First-principles data

r2SCAN gives TiCoIrZn [F4̄3m] a volume of 13.3 Å³/atom.